Compound, Case, Functional, Remark, Oxygen-17 quadrupolar coupling C_Q [MHz]
a-GaZnO (Ga:Zn = 5:1), "O atom (bonded to 2 Ga and 1 Zn; 2.07 Å from the defect) at an O vacancy (charge +2; the missing O was bonded to 3 Ga; nearest metals Ga at 1.5 Å, Ga at 2.0 Å, Ga at 2.8 Å, Ga at 3.0 Å and Ga at 3.4 Å)", LAK on r2SCAN geometries, such values missed their lab check; a learned potential made the glass, 6.05
a-GaZnO (Ga:Zn = 1:5), "O atom (bonded to 1 Ga and 2 Zn at 1.87 to 1.95 Å), no defects, quench #7", HSE06 on r2SCAN geometries, such values missed their lab check; a learned potential made the glass, 4.80